Q: What does r2SCAN+rVV10 give for CsAuPSe2S [C2/m]?
A: The density of states effective mass for electrons is 0.85 m₀, the 300 K effective density of conduction-band states NC is 2e+19 per cm³, the spacing of the two lowest CBs is 0.38 eV, the hole effective mass is 1.1 m₀, the mdh* is 2.2 m₀ and the VB effective density of states at 300 K is 8.3e+19 per cm³.

Q: What does r²SCAN give for PbB12H12 [P31c]?
A: The density of states effective mass for electrons is 2.0 m₀, the 300 K effective density of conduction-band states NC is 7.2e+19 per cm³, the spacing of the two lowest CBs is 0.21 eV, the hole effective mass is 4.0 m₀, the mdh* is 3.9 m₀ and the VB effective density of states at 300 K is 1.9e+20 per cm³.